DFT results

The (11-20) surface plane of InSTi2 (space group #160) (film 6.7 angstroms in thickness) was studied in DFT (r2SCAN), where its mean density of states in a window of roughly ±0.2 eV centred on EF equals 0.890 states/eV per atom.
Within B1WC, marrite (AgAsPbS3) is found to have a calculated max. energy gap near EF of 2.180 eV and a calculated occupied-unoccupied gap of 2.180 eV.
The v_{Cs}[0] defect in Br4Cs2I2Pd (space group #139) (supercell size: 36 atoms) was studied in DFT (PBEsol), where its calculated max. energy gap near EF equals 0.417 eV and its calculated occupied-unoccupied gap equals 0.000 eV.
Within hybrid DFT (HSE06), the v_{Pt}[0] defect in InPt2SbTi2 (space group #122) (supercell size: 24 atoms) is found to have a calculated max. energy gap near EF of 0.597 eV and a calculated occupied-unoccupied gap of 0.597 eV.